DFT results

Calculations on a pair made of N replacing O and an interstitial Cu atom (N_O–Cu_i) in corundum (Al2O3) (charge +1, spin 1/2, about C1 symmetry, nucleus: Al with 5 O at 1.83 to 2.12 Å and 1 N at 1.88 Å, 2.8 Å from the atom with the most spin) with PBEsol on HSE06 geometries (remark: the isotropic part lacks core polarization) yield an isotropic ²⁷Al HFCC of -6.97 MHz and a ²⁷Al anisotropic hyperfine constant b (A∥ = a + 2b) of 0.47 MHz. Calculations on Zr replacing Al (Zr_Al) in AlN (charge 0, spin 1/2, about Cs symmetry, nucleus: Al with 4 N at 1.87 to 1.92 Å, 3.01 Å from the atom with the most spin) with r2SCAN on HSE06 geometries (remark: the isotropic part lacks core polarization) yield an isotropic ²⁷Al HFCC of 28.7 MHz and a ²⁷Al anisotropic hyperfine constant b (A∥ = a + 2b) of 0.53 MHz.